Computed values

* gas-phase reaction HCl + SiH(OSiH3)3 → H2 + SiCl(OSiH3)3, second reactant: a molecular model of a hydride; surface modeled: silica: CCSD(T)//ωB97X-D3(BJ) (remark: not checked against measurements) activation enthalpy at 298 K (from separated reactants, singlet path) 139.9 kJ/mol
* gas-phase reaction AsH2Me → AsH + CH4: CCSD(T)//PBE0-D3(BJ) (remark: not checked against measurements; the products need a change of spin) activation enthalpy at 298 K (one step) 206.1 kJ/mol
* gas-phase reaction SeH(OtBu) → SeH(OH) + Me2C=CH2: CCSD(T)//PBE0-D3(BJ) (remark: not checked against measurements) activation enthalpy at 298 K (one step) 227.8 kJ/mol
* gas-phase reaction Al(CH3CH(CH2)CH3)2(MeCp) → AlH(CH3CH(CH2)CH3)(MeCp) + CH3C(CH2)CH3: ωB97M-V//PBE0-D3(BJ) (remark: this method missed its lab check on main-group barriers) activation enthalpy at 298 K (one step) 139.5 kJ/mol
* gas-phase reaction HfCp2Me2 + NH3 → HfCpMe2(NH2) + CpH: PBE0-D3(BJ) (remark: not checked against measurements; the barrier from the reactants' complex may be much higher) activation enthalpy at 298 K (one step, from separated reactants) 128.4 kJ/mol, activation entropy at 298 K and 1 bar (one step, from separated reactants) -140 J/(mol K)
* the gas-phase reaction MoCl4(PMe3)2 + H2 → MoHCl3(PMe3)2 + HCl: ωB97M(2)//PBE0-D3(BJ) (remark: not checked against measurements; oxidative addition wasn't searched) activation enthalpy at 298 K (one step, from separated reactants) 105.1 kJ/mol
* gas-phase reaction Ru(EtCp)2 + SiH(NH2)3 → RuH(EtCp) + Si(NH2)3(cyclo[C(CH2CH3)CHCHCHCH]), second reactant: a molecular model of a hydride on nitride; surface modeled: silicon nitride: PBE0-D3(BJ)//ωB97X-D3(BJ) (remark: not checked against measurements; the saddle lies below the separated products; another of the model's groups binds in the highest saddle, which may lie too low) activation enthalpy at 298 K (from separated reactants, singlet path) 204.3 kJ/mol
* gas-phase oxygen transfer Ir(C2H4)Cp + N2O → IrO(C2H4)Cp + N2: PBE0-D3(BJ)//ωB97X-D3(BJ) (remark: the same calculation in ωB97M-V missed its lab check on activation energies; spin-contaminated) activation enthalpy at 298 K (from separated reactants, singlet path) 29.2 kJ/mol
* the gas-phase reaction W(O)HCl3 → WOCl2 + HCl: CCSD(T)//PBE0-D3(BJ) (remark: not checked against measurements; the products need a change of spin) activation enthalpy at 298 K (one step) 173.1 kJ/mol
* the gas-phase reaction SiH3OCH3 → SiHOCH3 + H2: ωB97M-V//PBE0-D3(BJ) (remark: this method missed its lab check on main-group barriers) activation enthalpy at 298 K (one step) 264.1 kJ/mol
* the gas-phase reaction RuCp2 + Si(CH3)(OSiH3)3 → Ru(CH3)Cp + Si(OSiH3)3(cyclo[CHCHCHCHCH]), second reactant: a molecular model of a methyl; surface modeled: a low-k organosilicate: ωB97M-V//ωB97X-D3(BJ) (remark: not checked against measurements; the saddle lies below the separated products; another of the model's groups binds in the highest saddle, which may lie too low; part of the path wasn't followed, so the barrier may be higher) activation enthalpy at 298 K (from separated reactants, singlet path) 324.5 kJ/mol
* gas-phase reaction Sc(OMe)3 + H2O → Sc(OH)(OMe)2 + MeOH: ωB97M(2)//PBE0-D3(BJ) (remark: not checked against measurements; the saddle lies below the separated products; the reactants first form a complex; the barrier from the reactants' complex may be much higher) activation enthalpy at 298 K (one step, from separated reactants) -68.5 kJ/mol